Calculated properties

| Compound | Symmetry | System | Method | Remark | Surface energy σ [J/m2] | experiment |
|---|---|---|---|---|---|---|
| ordered Ga0.8Al0.2As (100) | Imm2 | 4.0 Å thick film | r2SCAN+D3(BJ) | doubtful: it includes the strain energy of another functional's geometry | 0.73 | - |
| zinc blende AlAs (110) | F-43m | 12.2 Å thick film | GGA-PBE | - | 0.71 | - |
| NiRuHf2 (110) | P4/mmm | 6.8 Å thick film | MACE-MPA-0 (machine-learned potential) | - | 1.76 | - |
| epsilon-Hf3N2 (11-20) | - | 8.0 Å thick film | SevenNet-l3i5 (machine-learned potential) | - | 1.61 | - |
| NiPtFe (11-20) | P3m1 | 6.6 Å thick film | EAM (force field) | - | 2.46 | - |
| ordered Sc0.8In0.2N (100) | I4/m | 7.2 Å thick film | GGA-PBE | - | 1.41 | - |
| AlZr2N (10-10) | P6_3/mmc | 14.1 Å thick film | GGA-PBE | - | 2.18 | - |
| NaCl-type LuN (001) | - | 14.1 Å thick film | MACE-MPA-0 (machine-learned potential) | - | 1.13 | - |
| Cs2ZrPAs | Immm | (100) surface, 10.3 Å film | PET-OMat-S (machine-learned potential) | - | 0.21 | - |
| Li2HCl (11-20) | R-3m | 5.0 Å thick film | GGA-PBEsol | - | 0.42 | - |
| Zr2HfCN2 (010) | Imm2 | 4.6 Å thick film | PET-OMAD-S (machine-learned potential) | - | 1.58 | - |
| fcc In (111) | - | 10.7 Å thick film | LDA | - | 0.44 | In (I4/mmm): mean surface energy 0.63 J/m² (generally measured just below melting point) |